First-principles data

formula & symmetry & functional & result \\
\hline
SrCuSn3 & No. 107 & DFT-r2SCAN & product of resistivity and electron mean free path along the least favourable axis 70.1 ×10⁻¹⁶ Ω m² \\
K8Sb2Te & No. 71 & r²SCAN+rVV10 & formation enthalpy -0.73 eV per atom \\
CePd2Ga3 & No. 191 & DFT-r2SCAN & CIELAB lightness L* 77; CIELAB red-green coordinate a* 1; CIELAB yellow-blue coordinate b* 7; C* value in CIELAB color space 7 \\
AgPa2NbO8 & No. 82 & DFT-r2SCAN & NN Nb–O separation 1.88 Å; NN Pa–O separation 2.16 Å; NN Ag–O separation 2.37 Å \\
Ge11Si18As3 & No. 1 & DFT-r2SCAN & avg. Bader vol. (Ge) 22.7 Å³; avg. Bader vol. (Si) 19.5 Å³; avg. Bader vol. (As) 27.6 Å³ \\
Cr3GaC & Pm-3m & DFT-r2SCAN & Cr 3d orbital occupancy per atom 5.0; Cr 3d-band center vs. EF (occupied states) -2.34 eV; Ga 4s orbital occupancy per atom 1.2; Ga 4s-band center vs. EF (occupied states) -7.31 eV; Ga 4p orbital occupancy per atom 2.4; Ga 4p-band center vs. EF (occupied states) -3.06 eV \\
Mg6Ga5Al & No. 71 & DFT-r2SCAN & Ga 4s orbital occupancy per atom 1.5; Ga 4s-band center vs. EF (occupied states) -6.05 eV; Ga 4p orbital occupancy per atom 2.8; Ga 4p-band center vs. EF (occupied states) -3.07 eV; Al 3p orbital occupancy per atom 2.7; Al 3p-band center vs. EF (occupied states) -3.34 eV \\
La2Pt6P3 & No. 141 & DFT-r2SCAN & unscreened free-electron (Drude) plasma energy 3.17 eV; smallest principal Drude plasma energy ħω_p 1.06 eV; position of the lowest plasmon resonance 13.66 eV; absorptance averaged over the solar spectrum in the opaque limit 49 %; T_vis of a 10 nm film 32 %; spectral extent of optical hyperbolicity 0.00 eV \\
SmPtAs & P63/mmc & DFT-r2SCAN & unscreened free-electron (Drude) plasma energy 2.63 eV; position of the lowest plasmon resonance 14.37 eV; absorptance averaged over the solar spectrum in the opaque limit 53 %; T_vis of a 10 nm film 30 %; spectral extent of optical hyperbolicity 0.00 eV; average interband contribution to Im(ε) in the 800–2500 nm range 23 \\
Na2Ca3Br8 & No. 12 & r²SCAN+rVV10 & average QTAIM charge of Na 0.88 e; average QTAIM charge of Ca 1.56 e; average QTAIM charge of Br -0.80 e \\
Sr2ZnIn2 & C2/m & DFT-r2SCAN & imaginary part of the interband dielectric function at 3 eV 11; imaginary part of the interband dielectric function at 5 eV 4.1 \\
Tl6OsF12 & No. 2 & DFT-r2SCAN & formation enthalpy -1.95 eV per atom \\